Simulation summary

- MnPt₃Ti₂ [P4/mmm]: DFT-r2SCAN Fermi-level density of states g(E_F) in the presence of SOC 0.42 per eV per atom, atomisation energy per atom including spin-orbit effects 5.56 eV/atom
- AuCaLaSe₃ [P2₁/m]: r²SCAN+rVV10 Fermi-level density of states g(E_F) in the presence of SOC 0.005 per eV per atom
- Rh₃Sb [P6₃/mmc]: DFT-r2SCAN Fermi-level density of states g(E_F) in the presence of SOC 0.74 per eV per atom
- PtRh₂Sn₄ [R3̄m]: DFT-r2SCAN Fermi-level density of states g(E_F) in the presence of SOC 0.36 per eV per atom
- Au₄MgSc [C2/m]: DFT-r2SCAN Fermi-level density of states g(E_F) in the presence of SOC 0.41 per eV per atom
- AgPd₂Te₄ [Fd3̄m]: r²SCAN+rVV10 Fermi-level density of states g(E_F) in the presence of SOC 0.54 per eV per atom
- CuIrMg₃PdY₃ [P6̄]: DFT-r2SCAN Fermi-level density of states g(E_F) in the presence of SOC 0.72 per eV per atom
- WCr3Ni12 [P4/mmm]: DFT-r2SCAN Fermi-level density of states g(E_F) in the presence of SOC 0.82 per eV per atom, atomisation energy per atom including spin-orbit effects 4.54 eV/atom
- Y8Ge3CTe4 [R-3m]: r²SCAN+rVV10 Fermi-level density of states g(E_F) in the presence of SOC 0.09 per eV per atom
- MoTa₂W₄ [R3̄m]: DFT-r2SCAN Fermi-level density of states g(E_F) in the presence of SOC 0.36 per eV per atom
- AuNaP [C2/m]: DFT-r2SCAN Fermi-level density of states g(E_F) in the presence of SOC 0.05 per eV per atom
- AgCa₂Pt₂ [C2/c]: DFT-r2SCAN Fermi-level density of states g(E_F) in the presence of SOC 0.32 per eV per atom
- BTa₄Te₄ [Pbam]: r²SCAN+rVV10 Fermi-level density of states g(E_F) in the presence of SOC 0.40 per eV per atom
- ScIr2Al2 [P4/mbm]: DFT-r2SCAN Fermi-level density of states g(E_F) in the presence of SOC 0.45 per eV per atom, atomisation energy per atom including spin-orbit effects 5.71 eV/atom
- MnPt₃Zn₂ [P4/mmm]: DFT-r2SCAN Fermi-level density of states g(E_F) in the presence of SOC 0.24 per eV per atom, atomisation energy per atom including spin-orbit effects 4.25 eV/atom
- Y6Bi3TeSe2 [C2/m]: r²SCAN+rVV10 Fermi-level density of states g(E_F) in the presence of SOC 0.43 per eV per atom
- BiNiSe [P3m1]: r²SCAN+rVV10 Fermi-level density of states g(E_F) in the presence of SOC 0.44 per eV per atom
- AlAuNi₂ [Pmmn]: DFT-r2SCAN Fermi-level density of states g(E_F) in the presence of SOC 0.42 per eV per atom
- Ca2Pd2Sn3 [C2/m]: DFT-r2SCAN Fermi-level density of states g(E_F) in the presence of SOC 0.42 per eV per atom
- NiPt₂V [Pmmn]: DFT-r2SCAN Fermi-level density of states g(E_F) in the presence of SOC 0.66 per eV per atom, atomisation energy per atom including spin-orbit effects 5.36 eV/atom
- Mo₃V₂W₄ [P3̄m1]: DFT-r2SCAN Fermi-level density of states g(E_F) in the presence of SOC 0.43 per eV per atom
- KAu3Sn3 [Pmmn]: DFT-r2SCAN Fermi-level density of states g(E_F) in the presence of SOC 0.36 per eV per atom
- Cl₆CuPbTl₂ [I4mm]: r²SCAN+rVV10 Fermi-level density of states g(E_F) in the presence of SOC 0.15 per eV per atom
- AgBa₂Ga₄Sn₃ [P4̄m2]: DFT-r2SCAN Fermi-level density of states g(E_F) in the presence of SOC 0.44 per eV per atom